{"compound": "InGaZnO4 (amorphous, quench rate = 270 K/ps)", "system": "Ga atom (neighbours O at 1.78, 1.89, 2.00 and 2.02 Å; nearest metal Ga at 2.83 Å; 1.67 Å from the defect) at an O vacancy (charge +1; the missing O was bonded to 1 In and 2 Ga; nearest metals Ga at 1.5 Å, Ga at 1.7 Å, In at 2.4 Å, In at 3.4 Å and In at 3.7 Å)", "method": "DFT-r2SCAN", "remark": "a learned potential made the glass; this form is never the stable one in HSE06", "site-projected s spin magnetisation (PAW sphere) [electrons]": 0.038, "l = 1 projected spin population in the atom's PAW augmentation sphere [electrons]": 0.051, "d spin density integrated over the atom's PAW sphere [electrons]": 0.014}